We ran MACE-MPA-0 (machine-learned potential) on a neutral Ge vacancy (VGe) (site 2 of 2) in ordered Si0.5Ge0.5 (P63mc, no. 186) (in the germanium-rich limit, using a cell of 32 atoms) and found that its formation enthalpy is 2.25 eV.
We ran PBE on the (11-20) surface of ScInN2 (R-3m) (6.5 Å film) and found that its calculated energy gap is 0.42 eV.